- monoclinic CoGe(100) surface, 5.7 Å film: r²SCAN work function 4.48 eV
- S-phase MgCuAl2(010) surface, 9.2 Å film: PBE+D3 (remark: doubtful: the cell isn't fully relaxed) work function 3.59 eV
- orthorhombic SrSnO3(001) surface in Pnma, 5.8 Å film: PBEsol+D3(BJ) (remark: doubtful: it includes the strain energy of another functional's geometry) surface energy 1.39 J/m2
- NiCu4 in C2/m, (100) surface, 3.6 Å film: LDA work function 5.20 eV
- rhombohedral GaAlPSb(11-20) surface in R3m, 8.3 Å film: PET-MAD-S 1.6+D3(BJ) (machine-learned potential) surface energy 0.78 J/m2
- trigonal InGaSbAs(11-20) surface in P3m1, 8.6 Å film: LDA (remark: doubtful: it includes the strain energy of another functional's geometry) surface energy 0.39 J/m2
- orthorhombic Al4P2AsSb in Pmm2: PET-MAD-S 1.6+D3(BJ) (machine-learned potential) bulk modulus 69 GPa
- rhombohedral CaPbS2(11-20) surface in R-3m, 8.1 Å film: LDA electron affinity 2.90 eV